Simulation summary

At the r²SCAN+rVV10 level, the reaction Sr-O + HF → Sr-F + H-O of one molecule with one Sr-O bond in amorphous-phase SrTiO3 (typical Sr–O bond of 2.66 Å, with 6 O around the attacked Sr and 1 Ti plus 3 Sr on the leaving O, at angles of 96°, 98° and 107° to the bond, bare site) (remark: a learned potential made the glass) shows a q_Bader(attacked Sr) of 1.63 e and a net atomic charge of the leaving O from Bader analysis of -1.27 e.